First-principles data

The (110) surface of CdIn2GeN4 in I-42m was studied in r2SCAN+rVV10, where its surface energy σ equals 1.80 J/m².

Y$_4$V$_3$SiO$_{16}$ in C222 was studied in r2SCAN+U (remark: the magnetic order is undecided), where its site magnetic moment (max.) equals 0.18 μ_B, its saturation magnetic polarisation J$_s$ equals 0.04 T, its unsigned degree of spin polarisation at E$_F$ equals 99 % and its energetic preference for ferromagnetism over the lowest-lying alternative ordering equals -1 meV per magnetic atom.